DFT results

compound; symmetry; case; functional; remark; conduction band minimum below the vacuum level [eV]
PtS2Se4Sn2; Cm; 2D sheet, 2 layers; DFT-PBE; doubtful; 4.86